Compound	System	Method	Remark	Result
MoTa4S10	sheet, in-plane εxx = εyy = +3.2%	CHGNet 0.3.0 (machine-learned potential)	-	strain energy per atom 19.35 meV per atom; average in-plane stress (tensile positive) 2.980 N/m
HP3-silicon disulfide	under biaxial strain of +1.6% in the (001) plane, other dimensions fixed	revPBE+D3(BJ)	doubtful: it relaxed to a cell whose proportions differ from the given one's by over 8%	computed band-gap energy 2.82 eV